Within r2SCAN+U, Mn2TiF8 (C2/m) is found to have a largest spin magnetic moment in an atom-centered sphere of 4.24 μB.
Within DFT-r2SCAN, Co3Ge2 (P-6m2) is found to have a largest spin magnetic moment in an atom-centered sphere of 1.58 μB.